Simulation summary

Q: What does GGA-PBEsol give for the triangular-microfaceted close-packed step (B step) between Ti-terminated (111) terraces of titanium mononitride [Fm3̄m] (unreconstructed, one layer high, from the vicinal (553) surface with terraces 11.2 Å wide, second lowest-energy edge termination in PBEsol at midway chemical potentials, whose least coordinated atom is Ti with 2 neighbours, with 0.33 fewer N atoms per period than the crystal and its terraces would have)?
A: The relaxation-induced lowering of the step energy E_step per repeat unit along the edge is 172 meV, the number of extra broken bonds per step period relative to the terraces (2.53 Å cutoff) is 2, the period along the step edge is 2.98 Å and the step height is 2.43 Å.